Calculated properties

[r2SCAN] Mo3Nb5C4 (space group Cm): average nearest-neighbor distance around Mo (CN = 3) = 2.130 Å, average nearest-neighbor distance around Nb (CN = 3) = 2.179 Å